compound & space group & functional & energy of formation [eV per atom] \\
\hline
CsSnF3 & Cmcm & rev-vdW-DF2 & -2.62 \\
CsAu$_2$As & I4$_1$/amd & r²SCAN & -0.42 \\